DFT results

LiORb in Pnma | DD-RSH-CAM with spin-orbit coupling | computed lowest direct band-to-band transition energy minus band gap in DD-RSH-CAM: 0.04 eV
Na2PtSe2 in Cmc21 | DD-RSH-CAM with spin-orbit coupling | computed lowest direct band-to-band transition energy minus band gap in DD-RSH-CAM: 0.54 eV